Simulation summary

HISS run on gallium on the hafnium site near the interface of a-HfO2 on a-In3GaZn2O8, 2.0 Å into the amorphous HfO2 from interface 2, at a site bonded to 7 O (remark: one site in one model; a metastable level in HSE06; the same calculation in HSE06 missed its lab check) finished: thermodynamic transition level ε(0/-1) relative to the valence band maximum of amorphous In3GaZn2O8 = 1.34 eV
HSE06 run on extra O atom at an interstitial site near the amorphous Al2O3/amorphous In3GaZn2O8 interface, 6.2 Å into the amorphous In3GaZn2O8 from interface 2, bonded to 1 In + 2 O at charge +2, bonded to 2 In + 1 Zn at charge -2 (remark: one site in one model; a metastable level; not converged with the cell's size; this method missed its lab check) finished: thermodynamic transition level ε(+2/+1) relative to the valence band maximum of amorphous In3GaZn2O8 = 1.10 eV, E_CBM(a-In3GaZn2O8) − ε(+2/+1) = 1.16 eV, thermodynamic transition level ε(+2/+1) relative to the valence band maximum of amorphous Al2O3 = 1.57 eV, E_CBM(a-Al2O3) − ε(+2/+1) = 3.87 eV